amorphous SiO2 on amorphous InGaZnO4, O atom (bonded to 2 Ga at 1.81 to 1.82 Å with an angle of 112°; 1.8 Å from the defect's centre; 3.9 Å into the amorphous InGaZnO4 from the interface) at a Ga vacancy with added H (charge +1; spin moment 1 μB; 2.8 Å into the amorphous InGaZnO4 from the interface) in a stack by r²SCAN ΔSCF on HSE06 geometries (remark: atoms' shifts narrowly missed their lab check; one small model of the interface; the mean of any spin-split line; includes a wider rearrangement of the stack) -> ΔBE(O 1s) vs. the interior mean of defect-free amorphous InGaZnO4 -0.29 eV
clean Si-Co-Si trilayer-terminated CoSi2(111), O atom (bonded to 2 H, and to Si of the surface) of intact adsorbed H2O, adsorbate coverage of 0.91 per nm² by RPBE ΔSCF on r²SCAN+rVV10 geometries (remark: not checked against measurements) -> ΔEB(O 1s) relative to O bound to 2 H in H2O(g), with the adsorbate-free work function φ added to the Fermi-referenced EB -0.82 eV
Al2O3 (amorphous, 7.2 surface OH per nm²), O atom (bonded to C, and to Al of the surface) of intact adsorbed RuCpEt(CO)2, adsorbate coverage of 0.90 per nm² by HSE06 ΔSCF on r²SCAN+rVV10 geometries (remark: not checked against measurements; one small patch, and a learned potential made the glass; the surface is metastable, as it has a lower form) -> core-level O 1s binding-energy shift (relative to O bonded to C in gaseous RuCpEt(CO)2) 0.10 eV
In-Ga-Zn oxide (amorphous, 1:3:2 metal atomic ratio), O atom (of a hydroxyl; neighbours Ga at 1.85 Å (which has 4 O), Zn at 2.12 Å (5 O); H at 0.968 Å; 0.97 Å from the defect) at interstitial H (charge +1; as a hydroxyl; nearest metals Ga at 2.4 Å, Zn at 2.5 Å, Zn at 2.8 Å, Zn at 2.9 Å and Zn at 2.9 Å) by r²SCAN ΔSCF (remark: a learned potential made the glass; without the cell's charged background, about 0.2 eV higher per unit of positive charge) -> oxygen 1s core-level binding energy minus its mean value in the film without defects 1.59 eV